Calculated properties

Ba11 Ir4 O24 in No. 88; HSE; calculated band gap E_g 0.94 eV
ZnB12H12 in C2/c; HSE; calculated band gap E_g 5.77 eV